DFT results

- PuPt (Pm-3m, cubic): HLE17 density of states within about 0.2 eV of the Fermi energy 3.225 states/eV per atom, avg. Fermi velocity vF 0.862 10⁵ m/s, spin polarization near the Fermi level 97.69 %, maximum site-projected spin moment 5.693 μB